Compound & Space group & System & Functional & Result & experiment \\
\hline
TlAg$_4$S$_3$ & P4/mmm & - & r²SCAN & density 6.97 g/cm³; cohesive energy 2.92 eV/atom; states at Fermi level 0.544 per eV per atom & - \\
RbAuAl$_2$Te$_4$ & P$\bar{1}$ & - & r²SCAN & density 4.33 g/cm³; energy above competing phases 65 meV/atom; cohesive energy 3.18 eV/atom & - \\
Sr6YAl(BO3)6 & R-3 & - & r²SCAN & density 4.25 g/cm³; energy above competing phases -20 meV/atom; cohesive energy 6.49 eV/atom & - \\
Al$_7$Sb$_9$ & P3m1 & non-spin-polarized & r2SCAN+rVV10 & density 4.53 g/cm³; cohesive energy 3.39 eV/atom & - \\
LiRu$_7$Rh$_4$ & P3m1 & - & GGA-PBEsol & density 11.65 g/cm³; energy above competing phases 31 meV/atom; states at Fermi level 0.90 per eV per atom & - \\
K2Ge2S5·H2O & P1 & - & r²SCAN & density 2.25 g/cm³; energy above competing phases 27 meV/atom; cohesive energy 3.56 eV/atom & - \\
Sc$_{17}$Ti$_{18}$N$_{36}$ & I$\bar{4}$m2 & - & r²SCAN & density 4.79 g/cm³; cohesive energy 6.58 eV/atom; states at Fermi level 0.28 per eV per atom & - \\
LiBO$_2$ & R$\bar{3}$c & - & r²SCAN & density 2.28 g/cm³; energy above competing phases 114 meV/atom; cohesive energy 5.81 eV/atom & LiBO2 (P21/c): density = 2.18 g/cm³ \\
MgTeSe & Pmn2$_1$ & - & optB86b-vdW & density 4.82 g/cm³; energy above competing phases 177 meV/atom & - \\
Zn$_2$SnSeSCl$_4$ & Pcca & - & r2SCAN+rVV10 & density 3.68 g/cm³; energy above competing phases 38 meV/atom; cohesive energy 3.06 eV/atom & - \\
RaSiO$_3$ & P$\bar{1}$ & - & r²SCAN & density 5.80 g/cm³; energy above competing phases 31 meV/atom; cohesive energy 6.07 eV/atom & - \\
Mg$_3$TiO$_4$ & Pm$\bar{3}$m & - & r²SCAN & density 3.96 g/cm³; energy above competing phases 182 meV/atom; cohesive energy 5.40 eV/atom; states at Fermi level 0.15 per eV per atom & - \\
AgNiCoO$_4$ & Pnma & - & r²SCAN & density 6.83 g/cm³; energy above competing phases 89 meV/atom; cohesive energy 4.25 eV/atom & - \\
KYHf$_2$N$_4$ & R$\bar{3}$m & - & r²SCAN & density 7.98 g/cm³; energy above competing phases 4 meV/atom; cohesive energy 6.30 eV/atom & - \\
TiVO$_3$ & R3c & - & r2SCAN+U & density 4.69 g/cm³; energy above competing phases 16 meV/atom & - \\
Zn$_2$SnP$_2$Te & I$\bar{4}$m2 & - & r²SCAN & density 4.98 g/cm³; energy above competing phases 17 meV/atom; cohesive energy 2.90 eV/atom & - \\
LiDy$_6$VO$_{12}$ & Cm & - & r²SCAN & density 7.64 g/cm³ & - \\
VF2 & Pmn21 & - & r2SCAN+U & density 3.87 g/cm³; energy above competing phases 27 meV/atom & VF2 (tetragonal, P42/mnm): density = 3960 kg/m³ \\
CsHgScTe$_3$ & Cmcm & - & r²SCAN & density 5.84 g/cm³; energy above competing phases 11 meV/atom; cohesive energy 3.05 eV/atom & - \\
V$_7$Fe$_{17}$Ga$_4$Al$_4$ & I4/mmm & - & r²SCAN & density 7.25 g/cm³; energy above competing phases 35 meV/atom; cohesive energy 4.48 eV/atom & - \\
SrCa$_3$Al$_3$Si$_5$ & P3m1 & - & r²SCAN & density 2.65 g/cm³; energy above competing phases 42 meV/atom; cohesive energy 3.94 eV/atom; states at Fermi level 0.33 per eV per atom & - \\
ZnGa2SnP4 & I-42m & - & r²SCAN & density 4.34 g/cm³; energy above competing phases 7 meV/atom; cohesive energy 3.39 eV/atom & - \\
Fe$_2$Rh$_3$Sn & Cmmm & - & r²SCAN & density 10.35 g/cm³; energy above competing phases 65 meV/atom; cohesive energy 5.09 eV/atom; states at Fermi level 0.48 per eV per atom & - \\
ScTi$_2$N$_3$ & P6$_3$/mmc & - & r²SCAN & density 4.99 g/cm³; cohesive energy 6.57 eV/atom; states at Fermi level 0.252 per eV per atom & - \\
In$_4$Te$_2$Se & Pnnm & - & r2SCAN+rVV10 & density 6.13 g/cm³; cohesive energy 3.04 eV/atom & - \\
BeInAsTe & R3m & - & r2SCAN+rVV10 & density 5.32 g/cm³; energy above competing phases 29 meV/atom; cohesive energy 3.41 eV/atom & - \\
BeH$_2$ & Ibam & - & r²SCAN & density 0.57 g/cm³; cohesive energy 2.87 eV/atom & BeH2 (amorphous): density = 0.65 g/cm³ (298 K) \\
TaWO4 & Cmmm & - & r2SCAN+U & density 9.88 g/cm³; energy above competing phases 76 meV/atom & - \\
Ag$_3$Au$_3$Ge$_{10}$P$_{12}$ & C2 & - & r2SCAN+rVV10 & density 6.14 g/cm³; energy above competing phases 23 meV/atom; cohesive energy 3.78 eV/atom & - \\
Ag$_{12}$Al$_{17}$ & I$\bar{4}$3m & - & r²SCAN & density 5.95 g/cm³; energy above competing phases 111 meV/atom; cohesive energy 3.22 eV/atom; states at Fermi level 0.33 per eV per atom & - \\
HfZr$_2$TiPt$_4$ & Pmm2 & - & r²SCAN & density 13.45 g/cm³; energy above competing phases 28 meV/atom; cohesive energy 6.78 eV/atom; states at Fermi level 0.39 per eV per atom & - \\
K$_2$CaHgSbAs & Pmc2$_1$ & - & r2SCAN+rVV10 & density 4.96 g/cm³; cohesive energy 2.49 eV/atom & - \\